## Bi2Sb2S3Te3 in Cm, +1.5% uniaxial strain along [010], other dimensions held
PBE+D3(BJ) results
average nearest-neighbour interatomic distance: 2.828 angstrom
shortest Bi nearest-neighbour distance: 2.753 angstrom
distance from Bi to its farthest first-shell neighbor: 3.216 angstrom

## tetragonal RuCo2NiSi8 in P4/mmm, tetragonal
SevenNet-l3i5 (machine-learned potential) results
elastic constant C44: 54.92 GPa
VRH Poisson's ratio: 0.429
longitudinal acoustic velocity (polycrystalline average): 6.315 km/s
polycrystalline transverse sound velocity: 2.223 km/s
θD^el: 316.1 K

## tetragonal ZrPdSi2 in P4/mmm, tetragonal
PET-OMat-S (machine-learned potential) results
compression modulus: 135 GPa

## Pd3Fe in C2/m
PW91 results
electronic density of states near the Fermi level (within about 0.2 eV): 0.914 states/eV per atom
average Fermi velocity: 3.340 10⁵ m/s
spin polarization near the Fermi level: -61.12 %
maximum site-projected spin moment: 3.077 Bohr magnetons
measured: Pd3Fe (Cu3Au (L1_2) type, ordered, Pm-3m): ordered moment 3 μB (for Fe, extrapolated to 0 K, neutron diffraction and magnetization)

## In2GaAlAs4 in Cm, +1.5% shear strain between [100] and [010]
MACE-MPA-0+D3(BJ) (machine-learned potential) results
strain energy Es: 0.303 meV atom⁻¹
tangential stress: 0.253 GPa

## rhombohedral ScGa2AlO6 in R3, rhombohedral
PBEsol results
electron effective mass: 0.37 mₑ

## tetragonal KNiFeAs2 in I-4m2, tetragonal
PET-OMat-S (machine-learned potential) results
cell volume per atom: 20 Å^3/atom

## GeSb2Se4 in R-3m
PBEsol results
remark: doubtful
electronic density of states near the Fermi level (within about 0.2 eV): 0.292 states/eV per atom